First-principles data

Task: estimate the DFT-r2SCAN result for CuInSiS4 (space group I-4, tetragonal) (at a temperature of 600 K).
Answer: κ_lat 3.3 W/mK, lattice thermal conductivity κ_pure of isotopically pure material 3.4 W/mK, phonon thermal conductivity for a grain size of 100 nm 1.9 W/mK, phonon thermal diffusivity 1.8 mm²/s, isochoric heat capacity per unit volume 1.83 MJ/(m³ K) and heat-capacity-weighted relative anharmonic linewidth (% of phonon frequency) 6.4

Q: What does r2SCAN with spin–orbit coupling give for holes in sodium palladium carbide Na2PdC2 (space group P-3m1, trigonal) (remark: The undoped crystal's own electrons and holes change the coefficient by 10 μV/K or more up to 10¹⁹ per cm³ at 900 K, and the second set's often at heavier doping and lower temperature too. Those values hang on the gap, and on giving electrons and holes the same relaxation time. r2SCAN usually makes a gap too narrow. HSE06 gives these bands a gap of 1.49 eV)?
A: The S at carrier concentration 1e+18 cm⁻³ and T = 300 K is 647 uV/K, the S at carrier concentration 1e+19 cm⁻³ and T = 300 K is 450 uV/K, the S at carrier concentration 1e+20 cm⁻³ and T = 300 K is 263 uV/K and the S at carrier concentration 1e+21 cm⁻³ and T = 300 K is 122 uV/K.

Task: estimate the r2SCAN+rVV10 result for the sodium tin selenide Na4SnSe4 (space group P-42_1c, tetragonal).
Answer: F_vib including zero-point energy at 50 K 24 meV atom⁻¹, F_vib including zero-point energy at 100 K 19 meV atom⁻¹, F_vib including zero-point energy at 200 K -5 meV atom⁻¹, F_vib including zero-point energy at 298 K -40 meV atom⁻¹, F_vib including zero-point energy at 600 K -191 meV atom⁻¹ and F_vib including zero-point energy at 1000 K -451 meV atom⁻¹

Task: estimate the r2SCAN and HSE06 result for the calcium yttrium ruthenium oxide Ca2YRuO6 (space group P2_1/c, monoclinic).
Answer: electronic part of the relative permittivity (ε_el) 4.81, ionic dielectric constant 17.6, refr. index 2.19, birefringence 0.047, reflectivity below the band gap 0.140 and α_e 17.0 Å³ per formula unit

Task: estimate the DFT-HSE06 result for BaSrCaMgSi2O8 (space group P3m1, trigonal).
Answer: electronic part of the relative permittivity (ε_el) 3.07, refr. index 1.75, birefringence 0.040, reflectivity below the band gap 0.075 and α_e 17.4 Å³ per formula unit

Q: What does r2SCAN+rVV10 give for the silver magnesium gallium selenide AgMg2GaSe4 (space group I-42m, tetragonal) (at a temperature of 300 K)?
A: The upper cut-off frequency enclosing 50% of the integrated spectral thermal conductivity κ(ω) for 100 nm grains is 52 cm^-1 and the upper cut-off frequency enclosing 90% of the integrated spectral thermal conductivity κ(ω) for 100 nm grains is 110 cm^-1.

Task: estimate the HSE06 with spin–orbit coupling result for holes in γ-InSe (space group R3m).
Answer: S at carrier concentration 1e+18 cm⁻³ and T = 900 K 567 uV/K, S at carrier concentration 1e+19 cm⁻³ and T = 900 K 371 uV/K, S at carrier concentration 1e+20 cm⁻³ and T = 900 K 185 uV/K and S at carrier concentration 1e+21 cm⁻³ and T = 900 K 57 uV/K

Task: estimate the DFT-r2SCAN result for Y2ZnTiO6 (space group R3) (at 600 K).
Answer: intragrain lattice thermal conductivity along a for a grain size of 100 nm 2.5 W/mK, b-axis κ_ph within one 100 nm crystallite 2.5 W/mK and κ_L ∥ c (within one 100 nm grain) 2.1 W/mK

Task: estimate the r2SCAN with spin–orbit coupling result for YMgIn intermetallic (space group P-62m, hexagonal) (remark: The undoped crystal's own electrons and holes change the coefficient by 10 μV/K or more up to 10²⁰ per cm³ at 300 K, up to 10²¹ at 600 K and up to 10²¹ at 900 K, and the second set's often at heavier doping and lower temperature too. Those values, of which some even have their sign reversed, hang on the overlap, and on giving electrons and holes the same relaxation time. r2SCAN can close a real gap. HSE06 gives these bands no gap).
Answer: intrinsic Seebeck coefficient at 300 K with DOS scattering 11 uV/K, intrinsic Seebeck coefficient at 600 K with DOS scattering 16 uV/K and intrinsic Seebeck coefficient at 900 K with DOS scattering 15 uV/K

Q: What does r2SCAN+rVV10 give for the barium calcium manganese telluride BaCaMnTe3 (space group Pnma, orthorhombic) (at a temperature of 300 K)?
A: The κ_ph ∥ a is 0.83 W/mK, the LTC along the b-axis is 1.1 W/mK and the κ_L along c is 0.72 W/mK.

Q: What does DFT-r2SCAN give for K6MgO4 (space group P63mc) (remark: signs depend on the cell's orientation)?
A: The Pockels coefficient r33 is 1.68 pm/V, the Pockels coefficient r13 is 0.44 pm/V and the Pockels coefficient r51 is -0.43 pm/V.

Q: What does r2SCAN with spin–orbit coupling give for holes in zinc tantalum oxide Zn2Ta2O7 (space group C2/c, monoclinic)?
A: The maximum power factor per unit relaxation time (PF/τ) at 300 K is 11 ×10¹⁰ W/(m K² s), the maximum power factor per unit relaxation time (PF/τ) at 600 K is 20 ×10¹⁰ W/(m K² s) and the maximum power factor per unit relaxation time (PF/τ) at 900 K is 21 ×10¹⁰ W/(m K² s).

Task: estimate the r2SCAN with spin–orbit coupling result for holes in Ga7BN8 (space group Cm, monoclinic).
Answer: maximum power factor per unit relaxation time (PF/τ) at 300 K 13 ×10¹⁰ W/(m K² s), maximum power factor per unit relaxation time (PF/τ) at 600 K 39 ×10¹⁰ W/(m K² s) and maximum power factor per unit relaxation time (PF/τ) at 900 K 64 ×10¹⁰ W/(m K² s)

Task: estimate the DFT-r2SCAN result for bowieite (rhodium(III) sulfide).
Answer: highest polar longitudinal optical phonon frequency 417 cm^-1

Q: What does r2SCAN+rVV10 give for the cesium silver neptunium sulfide CsAgNpS3 (space group Cmcm, orthorhombic)?
A: The 1D u_rms(Cs) at 298 K is 0.135 angstrom, the 1D u_rms(Ag) at 298 K is 0.118 angstrom, the 1D u_rms(Np) at 298 K is 0.084 angstrom and the 1D u_rms(S) at 298 K is 0.101 angstrom.

Q: What does DFT-r2SCAN give for CaAsP (space group C2) (remark: signs depend on the cell's orientation)?
A: The second harmonic generation (SHG) coefficient d22 is 108 pm/V, the second harmonic generation (SHG) coefficient d16 is 42.9 pm/V, the second harmonic generation (SHG) coefficient d14 is -17.5 pm/V and the second harmonic generation (SHG) coefficient d23 is -2.89 pm/V.